{"compound": "InBAl2Sb2P2", "space_group": "Pmm2", "method": "PBEsol", "excess enthalpy over a mechanical mixture of Pmm2 InBAl2Sb4 and Pmm2 InBAl2P4 [meV atom⁻¹]": 107.6}